compound  system  functional  remark  shortest bond length between adsorbate Cu and surface Cu [Å]  shortest O-Cu bond length between adsorbate and surface [Å]  largest change in d(Cu–O) from the free to the adsorbed molecule [Å]  largest change in d(Cu–C) from the free to the adsorbed molecule [Å]  largest C-C bond length change upon adsorption [Å]
(hexafluoroacetylacetonato)(vinyltrimethylsilane)copper adsorbed on bare Cu(111)  coverage 0.67 per nm², intact  r2SCAN+rVV10  partly dissociated, with a bond stretched by over 18%  2.45  2.19  0.446  0.146  -0.022